According to r2SCAN+rVV10, an antiparallel bilayer of GaSe-type AlSe on PtSe₂ in AbC BaaB stacking (atomic planes listed from the bottom, A/B/C for anions, layers strained to share one in-plane unit cell) (remark: not checked against measurements) has an energy relative to AbC AccA stacking of -2.57 meV per unit cell, an interlayer spacing d (between the facing atomic planes) of 3.221 Å, a potential step (top vacuum minus bottom vacuum) of 160.1 mV, an interlayer shear frequency ω_S in the rigid-layer model of 15.0 1/cm, a layer-breathing mode (LBM) frequency for rigid layers of 27.3 1/cm and a net electron gain of the top layer from the bottom layer of -4.16 ×10¹² cm⁻².
According to optB86b-vdW, an antiparallel bilayer of GaSe-type AlSe on HfSe₂ in AbC BaaB stacking (atomic planes listed from the bottom, A/B/C for anions, layers strained to share one in-plane unit cell) (remark: not checked against measurements; sensitive to the choice of valence shells) has an energy relative to AbC AccA stacking of 13.46 meV per unit cell and an interlayer spacing d (between the facing atomic planes) of 3.227 Å.
According to r2SCAN+rVV10, a bilayer of GaSe-type GaInSe2 (Se-Ga-In-Se from the bottom) on ZrSe2 with its upper layer shifted 1/6 of the cell's long diagonal from AbC CbbC stacking (labels start at the bottom plane, anions in upper case, common lattice imposed by strain, AbC AccA falls at 1/3) (remark: not checked against measurements) has an energy relative to AbC AccA stacking of 49.10 meV per unit cell, an interlayer spacing d (between the facing atomic planes) of 3.531 Å and a potential step (top vacuum minus bottom vacuum) of -176.2 mV.
According to LDA, a bilayer of GaSe-type Ga2SSe (Se-Ga-Ga-S from the bottom) on PtSe2 in AbC CbbC stacking (atomic planes listed from the bottom, A/B/C for anions, layers strained to share one in-plane unit cell) (remark: not checked against measurements) has an energy relative to AbC AccA stacking of 73.18 meV per unit cell, an interlayer spacing d (between the facing atomic planes) of 3.750 Å and a potential step (top vacuum minus bottom vacuum) of -139.4 mV.
At the HSE06-D3(BJ) on r2SCAN+rVV10 geometries level, a bilayer of GaSe-type Ga2SeTe (Se-Ga-Ga-Te from the bottom) on SnSe2 midway between AbC AccA and AbC BaaB stacking (atomic planes listed from the bottom, A/B/C for anions, layers strained to share one in-plane unit cell) (remark: not checked against measurements; sensitive to the layer spacing, which this method didn't relax) shows an energy relative to AbC AccA stacking of 25.57 meV per unit cell.
According to r2SCAN+rVV10, a bilayer of GaSe-type GaInSe2 (Se-In-Ga-Se from the bottom) on SnSe2 with its upper layer shifted 5/12 of the cell's long diagonal from AbC CbbC stacking (sites lettered from the bottom, anions in capitals, strained to a common lattice, AbC AccA is at 1/3) (remark: not checked against measurements) has an energy relative to AbC AccA stacking of 9.72 meV per unit cell, an interlayer spacing d (between the facing atomic planes) of 3.231 Å and a potential step (top vacuum minus bottom vacuum) of 321.4 mV.
At the r2SCAN+rVV10 level, a bilayer of GaSe-type Ga2SSe (S-Ga-Ga-Se from the bottom) on SnS2 in AbC BaaB stacking (atomic planes listed from the bottom, A/B/C for anions, layers strained to share one in-plane unit cell) (remark: not checked against measurements) shows an energy relative to AbC AccA stacking of 2.34 meV per unit cell, an interlayer spacing d (between the facing atomic planes) of 3.122 Å, a potential step (top vacuum minus bottom vacuum) of 220.4 mV, an interlayer shear frequency ω_S in the rigid-layer model of 16.3 1/cm, a layer-breathing mode (LBM) frequency for rigid layers of 29.0 1/cm and a net electron gain of the top layer from the bottom layer of -0.29 ×10¹² cm⁻².